DFT results

pristine Cu(110), recoil ejection of Cu from the surface, kick 25° from the outward normal at a random open azimuth to the Cu atom, which has 7 Cu-Cu bonds to the surface and is outermost, 0.72 nm² cell at 0 K, one trajectory after a recoil of 6.516 eV by r2SCAN molecular dynamics -> normal kinetic energy of the Cu atom at 13.26 fs 4.93 eV, normal kinetic energy of the Cu atom at 26.16 fs 4.23 eV, normal kinetic energy of the Cu atom at 42.32 fs 3.30 eV, normal kinetic energy of the Cu atom at 57.3 fs 2.57 eV, normal kinetic energy of the Cu atom at 78.98 fs 1.78 eV, normal kinetic energy of the Cu atom at 102.49 fs 1.17 eV